Simulation summary

According to MACE-MPA-0 (machine-learned potential), a neutral missing iridium atom (VIr) (6-fold site) in Ir2Mg [P6_3/mmc] (in the iridium-rich limit, using a cell of 36 atoms) has a defect formation enthalpy ΔHf of 1.8 eV.
According to DFT (PBEsol), Zn2SrCs2Se4(110) [C2/m] (12.2 Å thin film) has a VBM depth below vacuum of 5.0 eV.
At the N12 level, substitutional lithium (LiMo) in Mo [Im-3m] (on 1 of 32 sublattice sites) (remark: doubtful) shows a density of states within about 0.4 eV of the Fermi energy of 0.620 states/eV per atom.
According to hybrid DFT (HSE06), a neutral missing silver atom (VAg) in CuAg2Mg4 [R-3m] (supercell of 28 atoms) has a density of states within about 0.4 eV of the Fermi energy of 0.291 states/eV per atom.
At the hybrid DFT (HSE06) level, MnBaP2Se8(10-10) [P-3] (15.8 Å thin film) shows an electron affinity (EA) of 5.8 eV.
According to r2SCAN+rVV10, NiPdCo(100) [C2/m] (10.6 Å thin film) has a density of states within about 0.2 eV of the Fermi energy of 0.879 states/eV per atom, a spin polarisation near the Fermi level of -69.03 % and a maximum spin magnetic moment on a single atom of 2.128 μ_B.
At the hybrid DFT (HSE06) level, a neutral missing palladium atom (VPd) in Al5Pd2Ba [Immm] (32-atom simulation cell, with respect to the elemental phases) (remark: doubtful: it includes the strain energy of another functional's geometry) shows a defect formation enthalpy ΔHf of 3.1 eV.
At the r2SCAN+rVV10 level, the (11-20) surface of KGeVCl6 [P312] (9.8 Å film) shows a surface energy per unit area of 0.2 J m-2.